Computed values

| Compound | Symmetry | System | Method | Remark | Result | experimental value |
|---|---|---|---|---|---|---|
| Hf3Zr3GeSi2 | P-62m | - | r2SCAN | - | density 8.843 g/cm³; mean distance to the nearest neighbour 2.779 Å; lattice constant a 7.381 Å; lattice constant c 3.733 Å; mean distance from the Zr site to its 12 nearest neighbours 3.053 Å | - |
| intermetallic Sc3TiPd12 | P-3m1 | - | r2SCAN | - | density 9.782 g/cm³; mean distance to the nearest neighbour 2.772 Å; lattice constant a 5.598 Å; lattice constant c 9.131 Å; mean distance from the Sc site to its 12 nearest neighbours 2.804 Å | - |
| Mg4RhHg2Ag | R-3m | - | r2SCAN | - | density 8.204 g/cm³; mean distance to the nearest neighbour 2.782 Å; lattice constant a 4.658 Å; lattice constant c 22.92 Å; mean distance from the Hg site to its 14 nearest neighbours 3.046 Å | - |
| intermetallic Cu2SnBi | P3m1 | - | r2SCAN | - | density 9.430 g/cm³; mean distance to the nearest neighbour 2.640 Å; lattice constant a 4.250 Å; lattice constant c 20.48 Å | - |
| PbRuO3 (lead ruthenium oxide) | P21/m | - | HSE06 | - | density 8.797 g/cm³; mean distance to the nearest neighbour 2.031 Å; lattice constant a 6.657 Å; lattice constant b 3.146 Å; lattice constant c 6.750 Å; β of the conventional cell 107.9 ° | - |
| C8H21NO4Se | P-1 | - | rVV10 | - | density 1.569 g/cm³; mean distance to the nearest neighbour 1.154 Å; lattice constant a 8.213 Å; lattice constant b 8.595 Å; lattice constant c 9.454 Å; mean distance from the Se site to its 4 nearest neighbours 1.696 Å | - |
| Al3In3Sb4As2 | P3m1 | - | r2SCAN | - | density 4.906 g/cm³; mean distance to the nearest neighbour 2.643 Å; lattice constant a 4.390 Å; lattice constant c 21.54 Å; mean distance from the In site to its first shell of neighbours 2.733 Å | - |
| KLi2IrH6 (potassium lithium iridium hydride) | P-3m1 | - | HSE06 | - | density 3.115 g/cm³; mean distance to the nearest neighbour 1.816 Å; lattice constant a 4.840 Å; lattice constant c 6.601 Å; mean distance from the K site to its 6 nearest neighbours 2.653 Å | - |
| gupeiite (Fe3Si) | - | - | r2SCAN | - | density 7.316 g/cm³; mean distance to the nearest neighbour 2.434 Å; lattice constant a 5.621 Å; mean distance from the Fe site to its 8 nearest neighbours 2.434 Å | density = 7.25 g/cm³ (D0_3, from lattice parameters), a = 5.67 Å (gupeiite) |
| C12H10Cl2ZnN2O4 | P-1 | - | r2SCAN+D3(BJ) | - | density 1.992 g/cm³; mean distance to the nearest neighbour 1.252 Å; lattice constant a 3.554 Å; lattice constant b 6.549 Å; lattice constant c 14.03 Å; mean distance from the Zn site to its 6 nearest neighbours 2.368 Å | - |
| NaCaIrH6 (sodium calcium iridium hydride) | P42/mmc | - | HSE06 | - | density 4.651 g/cm³; mean distance to the nearest neighbour 1.864 Å; lattice constant a 5.068 Å; lattice constant c 7.265 Å | - |
| MgGeS2 | P4/mmm | - | r2SCAN | - | density 3.596 g/cm³; mean distance to the nearest neighbour 2.648 Å; lattice constant a 3.748 Å; lattice constant c 5.296 Å; mean distance from the S site to its 6 nearest neighbours 2.649 Å | - |
| Pb2HgO2Cl2 | C2/m | - | r2SCAN | - | density 7.644 g/cm³; mean distance to the nearest neighbour 2.427 Å; lattice constant a 11.90 Å; lattice constant b 3.928 Å; lattice constant c 7.977 Å; β of the conventional cell 123.2 ° | - |
| CsBe4As2P | C2/m | - | HSE06 | - | density 4.071 g/cm³; mean distance to the nearest neighbour 2.374 Å; lattice constant a 6.523 Å; lattice constant b 3.766 Å; lattice constant c 11.82 Å; β of the conventional cell 100.6 ° | - |
| intermetallic Ag5Sn4 | I4/mmm | - | PBEsol | - | density 9.161 g/cm³; mean distance to the nearest neighbour 2.974 Å; lattice constant a 9.401 Å; lattice constant c 4.161 Å; mean distance from the Sn site to its 12 nearest neighbours 3.091 Å | - |
| Sn4S3Te | Amm2 | - | r2SCAN | - | density 5.342 g/cm³; mean distance to the nearest neighbour 2.803 Å; lattice constant a 4.167 Å; lattice constant b 11.96 Å; lattice constant c 8.713 Å; mean distance from the Sn site to its 6 nearest neighbours 3.019 Å | - |
| InAl3BAs5 | Cm | - | HSE06 | - | density 4.444 g/cm³; mean distance to the nearest neighbour 2.329 Å; lattice constant a 13.01 Å; lattice constant b 3.918 Å; lattice constant c 9.694 Å; β of the conventional cell 118.5 ° | - |
| Sb2Sc2Se3Te3 | R3m | - | rev-vdW-DF2 | - | density 5.688 g/cm³; mean distance to the nearest neighbour 2.846 Å; lattice constant a 4.055 Å; lattice constant c 58.63 Å; mean distance from the Sc site to its 6 nearest neighbours 2.799 Å | - |
| MoCu3S4 (molybdenum copper sulfide) | P-42m | - | r2SCAN | - | density 4.550 g/cm³; mean distance to the nearest neighbour 2.296 Å | - |
| FeOF | P41212 | - | r2SCAN | not the ground state | density 4.409 g/cm³; mean distance to the nearest neighbour 1.938 Å; lattice constant a 4.794 Å; lattice constant c 5.955 Å; mean distance from the Fe site to its 6 nearest neighbours 2.027 Å | FeOF (rutile, P42/mnm): density = 4.53 g/cm³ (directly observed density) |
| intermetallic Ca3Mg | Cmcm | - | r2SCAN | - | density 1.567 g/cm³; mean distance to the nearest neighbour 3.430 Å; lattice constant a 4.047 Å; lattice constant b 14.06 Å; lattice constant c 10.76 Å; mean distance from the Mg site to its 8 nearest neighbours 3.459 Å | - |
| RbScGaF7 (rubidium scandium gallium fluoride) | Immm | - | r2SCAN | - | density 4.111 g/cm³; mean distance to the nearest neighbour 2.060 Å; lattice constant a 6.357 Å; lattice constant b 7.904 Å; lattice constant c 10.71 Å | - |
| Pb5H10N2Te2 | C2/c | at 6 GPa | r2SCAN+rVV10 | - | density 7.857 g/cm³; mean distance to the nearest neighbour 1.522 Å; mean distance from the Pb site to its 2 nearest neighbours 2.200 Å | - |
| ScInGa2Se6 (scandium indium gallium selenide) | Imm2 | - | r2SCAN | - | density 5.097 g/cm³; mean distance to the nearest neighbour 2.540 Å; lattice constant a 4.033 Å; lattice constant b 35.17 Å; lattice constant c 7.102 Å; mean distance from the Se site to its first shell of neighbours 2.700 Å | - |